First-principles data

M-phase (P21/c) Hf0.5Zr0.5O2 (-111) film with 6 layers of metal ions and vacuum on both sides, Hf and Zr in alternate planes, bare, doped with 1 Sr for Hf and 1 O vacancy per 44 Å² cell, dopants in the second cation layer by PBEsol on r2SCAN+rVV10 geometries (remark: the same calculation in r2SCAN+rVV10 missed its lab check; includes a move of the O vacancy to the surface) => segregation energy from the film's middle (negative if favorable) -0.750 eV per Sr
slab model of the orthorhombic Pca21 ZrO2 (100) surface (free-standing, 6 cation layers), 1 Sr_Zr (2nd cation layer) + 1 V_O per 1×2 cell, cell area 51 Å², clean slab, polar axis ∥ [001] by PBEsol on r2SCAN+rVV10 geometries (remark: the same calculation in r2SCAN+rVV10 missed its lab check; includes a move of the O vacancy to the surface; the doped film is only metastable with the dopants in the middle) => segregation energy from the film's middle (negative if favorable) -0.716 eV per Sr